Calculated properties

rhombohedral SrGa₂As₂O₇ in No. 155 by HSE06 with spin-orbit coupling where it matters, over all directions -> average electron effective mass 1.67 m0
ZrC (100)/Cs₂ZrCl₆ (100) by r²SCAN+rVV10 -> shortest interfacial contact distance 2.91 Å, interfacial dipole energy 1.01 eV
InAsSb (Sb content 6.25%)/In₀.₅Ga₀.₅As₀.₄₃₇₅Sb₀.₅₆₂₅ heterojunction grown on GaSb(001) by HSE06 + SOC -> conduction band discontinuity ΔE_c (positive if higher in In₀.₅Ga₀.₅As₀.₄₃₇₅Sb₀.₅₆₂₅) 0.412 eV, valence band discontinuity ΔE_v (positive if higher in InAs₀.₉₃₇₅Sb₀.₀₆₂₅) -0.315 eV, computed band gap of InAs₀.₉₃₇₅Sb₀.₀₆₂₅ 0.208 eV, computed band gap of In₀.₅Ga₀.₅As₀.₄₃₇₅Sb₀.₅₆₂₅ 0.305 eV
Pt (100)/LaMg₂ (100) by r²SCAN+rVV10 -> ideal work of separation 4.45 J/m^2, shortest interfacial contact distance 2.55 Å, Φ(Pt) − Φ(LaMg₂) 2.89 eV
Fm-3m Pt(100) on Fd-3m La2Sn2O7(100) by r²SCAN+rVV10 -> shortest interfacial contact distance 1.94 Å
Pt (100)/NaI (100) by r²SCAN+rVV10 (remark: this method failed a lab check: work of separation) -> ideal work of separation 0.898 J/m^2
cubic Ca₃AsBr₃ in No. 221 by an estimate of the branch point (r²SCAN) -> branch-point energy E_BP above the valence-band edge 0.47 eV
CoSi₂/ZnSe (001) Schottky junction by DFT (r2SCAN) -> interface energy 1.56 J/m^2